Computed values

TiFeCoSi (I-4m2)
functional: DFT-r2SCAN
atomic volume: 11.5 Å3/atom